{"compound": "reactant complex of the gas-phase abstraction W((CH3)3CN)2(N(CH3)2)2 + CH3 → W(CH3C(CH2)(CH3)N)((CH3)3CN)(N(CH3)2)2 + CH4", "system": "doublet spin state", "method": "ωB97X-D3(BJ)", "C–H distance (bond broken in the reaction) [Å]": 1.10, "C–H Mayer BO (bond cleaved in the reaction)": 0.95, "d(C–H) for the bond formed by the reaction [Å]": 2.87, "Mayer bond order (MBO) of the C–H bond created during the reaction": 0.02}
{"compound": "α-cristobalite SiO2(101) with 4.9 Q3 silanols (single Si-OH) per nm²", "system": "reaction O-Sb(OEt)2* + Te(SiMe3)2 → O-Sb(OEt)(Te(SiMe3))* + SiMe3(OEt) (ligand swap with a co-reactant; following O-H* + Sb(OEt)3 → O-Sb(OEt)2* + EtOH; the grafted Sb is bonded to one O of the surface), 1.63 nm² surface cell", "method": "rev-vdW-DF2//r²SCAN+rVV10", "remark": "not checked against measurements; includes a rearrangement after desorption", "overall activation energy, largest rise from any state to a later one, with desorption included [eV]": 0.88}
{"compound": "RhAl", "space_group": "Pm-3m", "system": "Ag migration by the vacancy mechanism, on Al's site, paired with a vacancy of Al", "method": "optB86b-vdW on r²SCAN geometries", "remark": "not checked against measurements; activation energies built on it missed their lab check", "migration energy for three-dimensional diffusion [eV]": 2.42, "peak energy of the highest impurity–vacancy exchange step, measured from the most strongly bound impurity–vacancy pair [eV]": 2.42}
{"compound": "wurtzite gallium nitride", "system": "calcium replacing gallium, charge +1, spin 1, about Cs symmetry, nucleus: Ga with 4 N at 1.93 to 1.95 Å, 3.4 Å from the atom with the most spin, mean of 2 alike", "method": "HSE06", "remark": "the isotropic part lacks core polarization", "⁶⁹Ga isotropic hyperfine coupling [MHz]": -6.87, "axial hyperfine coupling constant b of ⁶⁹Ga (with A∥ = a + 2b) [MHz]": 0.28}
{"compound": "nitrided SiO2 on Si0.75Ge0.25(110) coherently strained to Si", "system": "Si atom (bonded to 2 Si at 2.32 to 2.34 Å and 1 Ge at 2.36 Å; 0.0 Å from the defect's centre; 0.7 Å into the Si0.75Ge0.25 from the interface) at a Si dangling bond (backed by two Si and one Ge) (charge 0; spin moment 1 μB; 0.7 Å into the Si0.75Ge0.25 from the interface) in a stack", "method": "HSE06", "remark": "one small model of the interface", "q_IAO(Si) in the ground state [e]": -0.07}
{"compound": "amorphous Al2O3 on amorphous SiO2", "system": "O atom (bonded to 1 Si at 1.61 Å and 1 Al at 1.75 Å with an angle of 118°; 2.4 Å from the defect's centre; 0.4 Å into the amorphous SiO2 from the interface) at an O vacancy with added H (charge -1; 1.4 Å into the amorphous Al2O3 from the interface) in a stack", "method": "HSE06", "remark": "one small model of the interface; includes a wider rearrangement of the stack", "q_IAO(O) in the ground state [e]": -0.94}
{"compound": "rutile germania", "space_group": "#136", "system": "silicon-vacancy pair (Si_Ge–V_Ge), charge -2, spin 1, about C1 symmetry, nucleus: O with 3 Ge at 1.88 to 1.93 Å, 2.48 Å from the atom with the most spin", "method": "r²SCAN on HSE06 geometries", "electric quadrupole interaction constant eQV_zz/h of O-17 [MHz]": 6.67, "site spin magnetisation (Voronoi-cell integration) [electrons]": 0.083}
{"compound": "monoclinic ZrO2", "space_group": "P21/c", "system": "Ga on Zr's site next to a vacancy of O, charge +2, spin 1/2, on the O site with 3 Zr at a mean 2.09 Å, about C1 symmetry, nucleus: Zr with 7 O at 2.03 to 2.68 Å, 2.68 Å from the atom with the most spin", "method": "HSE06", "⁹¹Zr quadrupole coupling constant CQ [MHz]": -68.0, "asymmetry parameter η": 0.18, "site spin magnetisation (Voronoi-cell integration) [electrons]": -0.005, "site-projected net spin of s character (PAW sphere) [electrons]": -0.001, "d contribution to the site's PAW-sphere spin magnetisation [electrons]": -0.002}
{"compound": "zinc-blende aluminum phosphide", "space_group": "#216", "system": "lithium replacing aluminum", "method": "DD-RSH-CAM", "remark": "a charge may not be stable", "transition level ε(0/−1) measured from the VBM [eV]": 0.81, "transition level ε(0/−1) measured down from the CBM [eV]": 1.68, "transition level ε(−1/−2) measured from the VBM [eV]": 1.04, "transition level ε(−1/−2) measured down from the CBM [eV]": 1.45}
{"compound": "the reaction CH3CNCH3* → CH3CNCH2* + H* on Al/Cu-terminated θ-CuAl2(101)", "method": "rev-vdW-DF2", "remark": "this method missed its lab check", "transition-state energy relative to the adsorbed reactant [eV]": 1.05}
{"compound": "OH- and H-covered GaAs(110), each outermost Ga bearing one OH and each outermost As one H", "system": "reaction O-H* + Si2Cl6 → O-Si(SiCl3)Cl2* + HCl (first ligand exchange; SiCl3 = trichlorosilyl), 1.35 nm² surface cell", "method": "RPBE//r²SCAN+rVV10", "remark": "not checked against measurements", "reactant adsorption energy (negative if bound) [eV]": 0.73, "ΔE_rxn from the separated reactants to the separated products [eV]": 0.00, "pre-desorption reaction energy, from separated reactants to adsorbed products [eV]": 0.05, "energy required to desorb the gaseous product [eV]": -0.05}
{"compound": "conversion of adsorbed Mo(CH3)Cl3 and adsorbed hydrogen into adsorbed MoCl3 and adsorbed CH4 on Mo(111)", "method": "RPBE//rev-vdW-DF2", "remark": "only an estimate, as no saddle converged; further bonds break past the saddle", "activation barrier with respect to the separately adsorbed reactants [eV]": 0.58}
{"compound": "N on Si's site near the interface of pseudomorphic Si0.75Ge0.25 on Si(001)", "system": "2.4 Å into the Si0.75Ge0.25 from interface 1, at a site bonded to 4 Si", "method": "HSE06", "remark": "one site in one model; this method missed its lab check", "effective correlation energy U_eff at charge state 0 [eV]": 0.43}
{"compound": "interstitial H in amorphous In-Si oxide (In:Si = 14:1)", "system": "charge -1, with H bonded to In at 1.97 Å, In at 2.00 Å, In at 2.01 Å, and 2.50 Å from the nearest O", "method": "r2SCAN", "remark": "a learned potential made the glass; this method's wavenumbers just missed their lab check", "highest-frequency H vibrational mode (harmonic) [cm^-1]": 1336, "QTAIM charge of H [e]": -0.50}
{"compound": "A-type lanthana", "system": "aluminum-hafnium pair (Al_La–Hf_La), charge -1, C1 symmetry, local vibrational mode: the 2nd highest of 4 found about its light atoms", "method": "RPBE at r²SCAN's lattice", "remark": "its lab check passed, but had no case like this", "harmonic wavenumber [cm^-1]": 667}
{"compound": "SiH3Cl* dissociating to SiH3* + Cl* on Ni/Si-terminated NiSi(111) at 1.3 iPr-amd/nm²", "system": "1.54 nm² cell, iPr-amd: N,N'-diisopropylacetamidinate", "method": "r²SCAN+rVV10//rev-vdW-DF2", "remark": "the same calculation in rev-vdW-DF2 missed its lab check on clean surfaces' barriers; an adsorbed state may be short-lived; only an estimate, as no saddle converged", "transition-state energy relative to the adsorbed reactant [eV]": 0.02}
{"compound": "amorphous In-Zn oxide (In:Zn = 2:1)", "system": "O atom (bonded to 2 In and 2 Zn at 1.94 to 2.40 Å), defect-free, quenched sample 5", "method": "r²SCAN with semicore states", "remark": "such values missed their lab check; a learned potential made the glass", "C_Q(¹⁷O) [MHz]": -2.59}
{"compound": "gas-phase dissociative ionization e⁻ + Te(NH2)(OtBu) → Te(NH2) + OtBu⁺ (rearranged) + 2 e⁻", "method": "B2GP-PLYP-D3(BJ)//ωB97X-D3(BJ)", "remark": "not checked against measurements", "0 K thermochemical threshold energy [eV]": 8.25}
{"compound": "BAs (F-43m) with Ge on 1.56% of the B sites (5.7×10²⁰ cm⁻³)", "system": "periodic array of neutral dopants, at the undoped r2SCAN lattice, no spin-orbit coupling", "method": "r2SCAN", "remark": "not checked against measurements", "penetration of the Fermi level into the conduction band of the impurity-free host with as many electrons in a uniform positive background [eV]": 0.199}
{"compound": "the aqueous oxidation of the Si-H bond of SiH3-H by ClO⁻", "system": "3 further explicit waters, etchant at 1 mol/L, an alternative to the lowest path found, one-step oxidation", "method": "ωB97M-V/C-PCM//B3LYP-D4", "remark": "this method missed its lab check; only the oxidant's O transfer was searched, and its Cl transfer may be much faster", "effective activation Gibbs energy at 25 °C (maximum rise above the lowest preceding minimum, reactants included) [kJ/mol]": 91.6}
{"compound": "SiH2(GeH3)-H + ClO⁻ reaction (Si-H oxidation in water, cluster model of SiGe)", "system": "reactants plus 3 explicit H2O, etchant conc. 1 M, multistep oxidative route", "method": "ωB97M-V/C-PCM//B3LYP-D4", "remark": "this method missed its lab check; the change with temperature is unreliable; only the oxidant's O transfer was searched, and its Cl transfer may be much faster", "log10 of the reaction rate per bond in 1/s from the Eyring equation at 80 °C with 1 M etchant": -1.5}
{"compound": "2H-aluminum nitride", "system": "boron-vacancy pair (B_Al–V_N), charge -1, C1 symmetry, local vibrational mode: the only one, mostly of atoms other than the defect's B, in a phonon gap", "method": "RPBE at r²SCAN's lattice", "remark": "its lab check passed, but had no case like this", "harmonic wavenumber [cm^-1]": 590}
{"compound": "Si0.5Ge0.5(100), with OH on each dimer's Si and H on its Ge, on alternate sides of the row", "system": "etch step (*GeH)(*Si)2Si(OH) + H2O(g) + H2O(g) → (*Si)2Si(OH)2 + *GeH2 + H2O(g) (H2O breaking the Si-Ge dimer bond, with a second H2O as the proton's relay), at the Si that starts bonded to O at 1.66, Si at 2.35, Si at 2.36 and Ge at 2.47 Å, whose 2.47 Å bond breaks, 1.22 nm² cell", "method": "r²SCAN+rVV10", "remark": "its k-points omit Γ, so the gap may be too wide; one random arrangement of the alloy", "lowest unoccupied energy level of the slab relative to vacuum after the reaction step and removal of any gaseous product [eV]": -3.26}
{"compound": "Ta(NH3)I5* → TaI5* + NH3* on TaN(10-11) (ε phase, N-term.)", "method": "harmonic transition-state theory on optB88-vdW//rev-vdW-DF2", "remark": "the same calculation in rev-vdW-DF2 missed its lab check on barriers; the path may rise further; only an estimate, as no saddle converged; a reactant or product has no intact minimum; further bonds break past the saddle", "log10 of the forward rate coefficient in s⁻¹ at 200 °C": 12.5, "log10 of the forward rate coefficient in s⁻¹ at 300 °C": 12.6, "log10 of the forward rate coefficient in s⁻¹ at 400 °C": 12.7}